Computed values

According to PBEsol, SnPbTi2O6 (Amm2, #38) has a lowest zone-center optical phonon frequency (negative if imaginary) of 20.16 1/cm.